copper monochloride (Fm-3m) | PBEsol+D3 (remark: doubtful: it includes the strain energy of another functional's geometry) | ΔE relative to the WZ phase 158.9 meV/atom
B1 cadmium monosulfide | DFT (LDA) (remark: doubtful: it includes the strain energy of another functional's geometry) | ΔE relative to the WZ phase 72.48 meV/atom
copper monoiodide (Fm-3m) | GFN1-xTB (tight binding) | ΔE relative to the WZ phase 205.4 meV/atom
boron nitride (P63/mmc), relaxed from the NiAs structure type | DFT (r2SCAN) (remark: doubtful: it includes the strain energy of another functional's geometry) | ΔE relative to the WZ phase 1862 meV/atom
AlN (P63/mmc) | DFT (LDA) | ΔE relative to the WZ phase 265.0 meV/atom
cubic indium mononitride | DFT (LDA) | ΔE relative to the WZ phase 10.88 meV/atom
zinc-blende gallium mononitride | DFT-PBEsol | ΔE relative to the WZ phase 5.85 meV/atom
rock-salt zinc monoxide (Fm-3m) | rigid-ion Morse (force field) (remark: doubtful: it includes the strain energy of another functional's geometry) | ΔE relative to the WZ phase -26.46 meV/atom